{"formula": "Ge3Te4", "sg": "R-3m", "case": "Sn substituting for Ge (site 1 of 2), 1 in 12", "xc": "r2SCAN+rVV10", "remark": "doubtful", "substitution energy E_sub [eV]": -0.5}
{"formula": "Ga5Rh2", "sg": "P-1, triclinic", "case": "neutral B interstitial, 28-atom host supercell, Ga-rich regime", "xc": "r2SCAN+SOC", "remark": "doubtful: it includes the strain energy of another functional's geometry", "formation energy [eV]": 2.1}
{"formula": "Y3Fe8Ni", "sg": "R-3m", "case": "neutral Fe vacancy (6-fold site), 36-atom cell, from the pure elements", "xc": "r2SCAN+rVV10", "remark": "doubtful: it includes the strain energy of another functional's geometry", "formation energy [eV]": 1.7}
{"formula": "PdCa4N2", "sg": "Cmcm, orthorhombic", "case": "La-for-Ca substitution (4-fold site), substituted fraction x = 1/16", "xc": "HSE", "substitution energy E_sub [eV]": -1.1}
{"formula": "akimotoite (MgSiO3)", "case": "Be-for-Si substitution, substituted fraction x = 1/14", "xc": "HSE", "unit cell dimension a [Å]": 4.730, "cell length c [Å]": 13.59, "mean dopant-site bond length (CN = 6) [Å]": 2.069, "ΔV/V (per-atom volumes) [%]": 0.450}
{"formula": "ZnBa2", "sg": "I4/mcm, tetragonal", "xc": "SevenNet-l3i5 (machine-learned potential)", "elastic stiffness c44 [GPa]": 6.36, "ν_VRH": 0.313, "polycrystalline P-wave velocity [km s⁻¹]": 2.570, "aggregate shear-wave velocity VS [km s⁻¹]": 1.342, "elastic Debye temperature θD [K]": 127.3}
{"formula": "D022 Al3V", "case": "Mn-for-Al substitution (site 1 of 2), Mn doping level: 6.67%", "xc": "PBEsol+SOC", "average DOS within approximately ±0.4 eV of the Fermi level [states/eV per atom]": 0.495, "total magnetic moment per cell [μB]": 4.206, "largest atomic spin magnetic moment [μB]": 3.064, "maximum absolute local orbital moment [μB]": 0.021}
{"formula": "Fe2V3(110) surface", "sg": "P4/mmm, tetragonal", "case": "t_film = 6.1 Å", "xc": "GGA-PBEsol", "average DOS within approximately ±0.2 eV of the Fermi level [states/eV per atom]": 1.057, "spin polarization near the Fermi level [%]": 1.42, "largest atomic spin magnetic moment [μB]": 0.453}
{"formula": "V2NbTaLi4S8", "sg": "Imm2, orthorhombic", "xc": "HSE", "computed band-gap energy [eV]": 0.4}
{"formula": "cubic SnNb3", "case": "Ga-for-Sn substitution, substituted fraction x = 1/8", "xc": "r²SCAN", "unit cell dimension a [Å]": 5.288, "mean dopant-site bond length (CN = 12) [Å]": 2.883, "ΔV/V (per-atom volumes) [%]": -0.945}
{"formula": "Ag2NiGaF8", "sg": "Cmmm", "case": "(010) surface, 7.4 Å film", "xc": "HSE", "net spin moment [μB per atom]": 0.1}
{"formula": "Ba2Bi", "sg": "I4/mmm", "case": "Sn substituting for Bi, 10% Sn", "xc": "GGA-PBEsol", "average DOS within approximately ±0.4 eV of the Fermi level [states/eV per atom]": 0.598}
{"formula": "FeScBa2O6", "sg": "Fm-3m, cubic", "xc": "r2SCAN+rVV10", "remark": "not the ground state", "largest atomic spin magnetic moment [μB]": 2.424}
{"formula": "FeMnBaAs2", "sg": "I-4m2, tetragonal", "xc": "GGA-PBEsol", "remark": "doubtful", "average DOS within approximately ±0.4 eV of the Fermi level [states/eV per atom]": 0.772, "spin polarization near the Fermi level [%]": 16.91, "largest atomic spin magnetic moment [μB]": 2.747}
{"formula": "TiRu3RhAl3", "sg": "P4mm", "case": "Mo substituting for Ti, 1 in 4", "xc": "GGA-PBEsol", "remark": "doubtful", "substitution energy E_sub [eV]": 1.9}
{"formula": "Ta4W3Mo4", "sg": "C2/m", "case": "(110) surface, 8.9 Å film", "xc": "r²SCAN", "surface energy σ [J/m²]": 3.2}
{"formula": "FeMn2V3", "sg": "P4/mmm, tetragonal", "case": "Cr-for-Mn substitution, substituted fraction x = 1/8", "xc": "r²SCAN", "remark": "doubtful: the average over energy may be far from the value at the Fermi level itself, and can even change the other way", "average DOS within approximately ±0.4 eV of the Fermi level [states/eV per atom]": 0.518}
{"formula": "Al2Cr", "sg": "Cmcm, orthorhombic", "case": "Ga-for-Al substitution (next to 8 Al and 6 Cr), substituted fraction x = 1/32", "xc": "GGA-PBEsol", "substitution energy E_sub [eV]": 0.1}
{"formula": "CuCo6", "sg": "C2/m, monoclinic", "xc": "MACE-MPA-0 (machine-learned potential)", "softest optical mode frequency at q = 0 (negative if unstable) [1/cm]": 124.7}
{"formula": "Ba2CN2BrI", "sg": "Cm", "case": "S substituting for N (site 1 of 2), 1 in 8", "xc": "mTASK", "total magnetic moment per cell [μB]": 0.998, "largest atomic spin magnetic moment [μB]": 0.267}
{"formula": "CaRa2SeO6", "sg": "Fm-3m, cubic", "case": "neutral Ra vacancy defect, supercell of 40 atoms", "xc": "r²SCAN", "total magnetic moment per cell [μB]": 2, "largest atomic spin magnetic moment [μB]": 0.086}
{"formula": "GaAl3N3P", "sg": "Pm, monoclinic", "xc": "HSE", "computed band-gap energy [eV]": 1.3}
{"formula": "Sn2CaS4", "sg": "Ama2, orthorhombic", "xc": "LDA", "remark": "doubtful: it includes the strain energy of another functional's geometry", "E_f [eV atom⁻¹]": -0.9}
{"formula": "Pt4S3Te5", "sg": "P3m1, trigonal", "case": "I-for-Te substitution (site 2 of 5), substituted fraction x = 1/20", "xc": "SCAN+rVV10", "substitution energy E_sub [eV]": 0.9}
{"formula": "HfZrTi4N6", "sg": "P3m1", "case": "neutral Ti vacancy (site 3 of 4), 48-atom cell, from the pure elements", "xc": "HSE", "remark": "doubtful: it includes the strain energy of another functional's geometry", "formation energy [eV]": 3.1}
{"formula": "AlGa7P6As2", "sg": "Cmm2, orthorhombic", "case": "B-for-Ga substitution (site 5 of 5), B doping level: 7.14%", "xc": "M08-HX", "computed largest energy gap near the Fermi level [eV]": 3.848, "computed energy separation between the highest filled and lowest empty states [eV]": 3.848}
{"formula": "Cu6Ni", "sg": "C2/m, monoclinic", "xc": "MACE-MPA-0 (machine-learned potential)", "E_f [eV atom⁻¹]": 0.0}
{"formula": "SnPd6Cr", "sg": "P4/mmm, tetragonal", "case": "neutral Pd antisite on the Cr site, supercell of 32 atoms", "xc": "LDA", "average DOS within approximately ±0.4 eV of the Fermi level [states/eV per atom]": 1.027, "spin polarization near the Fermi level [%]": 30.19, "total magnetic moment per cell [μB]": 8.464, "largest atomic spin magnetic moment [μB]": 2.871}
{"formula": "Al5PtRh4(110) surface", "sg": "P4/mmm, tetragonal", "case": "t_film = 4.2 Å", "xc": "GGA-PBEsol", "surface energy σ [J/m²]": 2.1}
{"formula": "Sn2Zn3Pt2", "sg": "P6_3/mmc, hexagonal", "xc": "WC", "average DOS within approximately ±0.4 eV of the Fermi level [states/eV per atom]": 0.269}
{"formula": "Cd8SeTe7", "sg": "R3m, rhombohedral", "case": "Cl-for-Te substitution (site 5 of 7), Cl doping level: 14.3%", "xc": "WC", "remark": "doubtful", "total magnetic moment per cell [μB]": 0.092, "largest atomic spin magnetic moment [μB]": 0.042}
{"formula": "InGaNAs", "sg": "Cm", "xc": "r²SCAN", "unit cell dimension a [Å]": 13.83, "unit-cell parameter b [Å]": 3.733, "cell length c [Å]": 6.545}